Computed values

crystal & system & functional & remark & lowest-energy charge state throughout the 4H-SiC gap [e] \\
\hline
O vacancy near the interface of nitrided SiO2 on 4H-SiC(11-20) & interface 1, depth 2.6 Å into a-SiO2, 2 silicon neighbors & TASK & one site in one model; shallow levels aren't counted & 0.00 \\